cubic gallium arsenide, rhenium substituting for gallium, net spin 1 μB at charge +1 and 0 μB at charge 0 / HSE06 + one-dimensional multiphonon theory (remark: other routes probably dominate; such values missed their lab check badly, and real capture can be far faster) / hole capture cross-section σp at 300 K via direct multiphonon emission, defect charge q = 0 before capture: 5.4e-19 cm² / hole capture cross-section σp at 150 K via direct multiphonon emission, defect charge q = 0 before capture: 1.7e-19 cm² / hole capture cross-section σp at 450 K via direct multiphonon emission, defect charge q = 0 before capture: 1.2e-18 cm² / direct multiphonon rate coefficient for hole capture at T = 300 K into the defect with initial charge q = 0: 8.3e-12 cm³/s / Ea(σp) near 300 K, q = 0 before capture: 0.05 eV
quartz (silica) (space group P3221), copper in an interstitial position, net spin 1 μB at charge 0 and 0 μB at charge -1, in a metastable form at charge 0 / r²SCAN + one-dimensional multiphonon theory with HSE06 coupling (remark: one charge is never the lowest (negative U); other routes probably dominate; such values missed their lab check badly, and real capture can be far faster) / hole capture cross-section σp at 300 K via direct multiphonon emission, defect charge q = -1 before capture: 2.9e-21 cm²
β-gallium oxide, carbon substituting for oxygen, on the O site with 3 Ga neighbours at a mean 1.87 Å, net spin 1 μB at charge +5 and 0 μB at charge +4 / HSE06 + one-dimensional multiphonon theory (remark: it has rearranged away from the named sites; the same atoms are lower as another defect; an unsure charge correction; one vibration describes it poorly; other routes probably dominate; depends on where the coupling is taken; such values missed their lab check badly, and real capture can be far faster) / electron trapping cross-section at 300 K, direct multiphonon mechanism, trap charge +5 before capture: 2.9e-19 cm² / electron trapping cross-section at 150 K, direct multiphonon mechanism, trap charge +5 before capture: 2.2e-19 cm² / electron trapping cross-section at 450 K, direct multiphonon mechanism, trap charge +5 before capture: 7.7e-19 cm² / electron trapping coefficient at 300 K via direct multiphonon emission, trap charge state +5 prior to capture: 6.4e-12 cm³/s / apparent activation energy for thermally activated electron capture, from σn(T) near 300 K, capture at charge +5: 0.04 eV
4H-silicon carbide (space group P63mc), niobium substituting for silicon, on the quasi-cubic site of Si, net spin 0 μB at charge +1 and 1 μB at charge 0 / r²SCAN + one-dimensional multiphonon theory with HSE06 coupling (remark: other routes probably dominate; depends on where the coupling is taken; such values missed their lab check badly, and real capture can be far faster) / electron trapping cross-section at 300 K, direct multiphonon mechanism, trap charge +1 before capture: 1.6e-16 cm²
diamond-cubic germanium, hydrogen in an interstitial position, net spin 1 μB at charge 0 and 0 μB at charge -1, in a metastable form at charge 0 / DD-r²SCAN + one-dimensional multiphonon theory with HSE06 coupling (remark: one charge is never the lowest (negative U); from an extrapolated curve; near or past the s-wave limit, so it only shows fast capture; such values missed their lab check badly, and real capture can be far faster) / hole capture cross-section σp at 300 K via direct multiphonon emission, defect charge q = -1 before capture: 2e-13 cm²
β-Si3N4 (space group P63/m), Ge on N's site, on the N site with 3 Si neighbours at a mean 1.73 Å, net spin 1 μB at charge 0 and 0 μB at charge -1, in a metastable form at charge -1 / HSE06 + one-dimensional multiphonon theory (remark: one charge is never the lowest (negative U); depends on where the coupling is taken; such values missed their lab check badly, and real capture can be far faster) / electron trapping cross-section at 300 K, direct multiphonon mechanism, trap charge 0 before capture: 7e-19 cm² / electron trapping cross-section at 150 K, direct multiphonon mechanism, trap charge 0 before capture: 7.9e-19 cm² / electron trapping cross-section at 450 K, direct multiphonon mechanism, trap charge 0 before capture: 8.4e-19 cm² / electron trapping coefficient at 300 K via direct multiphonon emission, trap charge state 0 prior to capture: 9.7e-12 cm³/s / apparent activation energy for thermally activated electron capture, from σn(T) near 300 K, capture at charge 0: 0.00 eV
silicon-I, germanium in an interstitial position, net spin 1 μB at charge +1 and 0 μB at charge 0, in a metastable form at charge +1 / HSE06 + one-dimensional multiphonon theory (remark: one charge is never the lowest (negative U); from an extrapolated curve; such values missed their lab check badly, and real capture can be far faster) / hole capture cross-section σp at 300 K via direct multiphonon emission, defect charge q = 0 before capture: 4.1e-14 cm² / hole capture cross-section σp at 150 K via direct multiphonon emission, defect charge q = 0 before capture: 6.5e-14 cm² / hole capture cross-section σp at 450 K via direct multiphonon emission, defect charge q = 0 before capture: 3e-14 cm² / direct multiphonon rate coefficient for hole capture at T = 300 K into the defect with initial charge q = 0: 6.4e-07 cm³/s / Ea(σp) near 300 K, q = 0 before capture: -0.02 eV
HfO2 (space group Pca21), Ta on Hf's site, net spin 1 μB at charge 0 and 2 μB at charge -1 / HISS + one-dimensional multiphonon theory with HSE06 coupling (remark: such values missed their lab check badly, and real capture can be far faster) / electron trapping cross-section at 300 K, direct multiphonon mechanism, trap charge 0 before capture: 3.7e-15 cm²
wurtzite GaN (space group P63mc), Sb on Ga's site, net spin 0 μB at charge +2 and 1 μB at charge +1 / r²SCAN + one-dimensional multiphonon theory with HSE06 coupling (remark: other routes probably dominate; such values missed their lab check badly, and real capture can be far faster) / hole capture cross-section σp at 300 K via direct multiphonon emission, defect charge q = +1 before capture: 5.9e-24 cm²
InGaZnO4 (space group P2/m), W on In's site, with its cations ordered, on the In site with 6 O neighbours at a mean 2.19 Å, net spin 1 μB at charge +2 and 2 μB at charge +1 / r²SCAN + one-dimensional multiphonon theory with HSE06 coupling (remark: one charge would lose its carrier to a band; such values missed their lab check badly, and real capture can be far faster) / hole capture cross-section σp at 300 K via direct multiphonon emission, defect charge q = +1 before capture: 1.4e-22 cm²
sapphire (alumina), iridium in an interstitial position, net spin 0 μB at charge +1 and 1 μB at charge 0 / HISS + one-dimensional multiphonon theory with HSE06 coupling (remark: one charge is never the lowest (negative U); depends on where the coupling is taken; such values missed their lab check badly, and real capture can be far faster) / electron trapping cross-section at 300 K, direct multiphonon mechanism, trap charge +1 before capture: 1e-14 cm²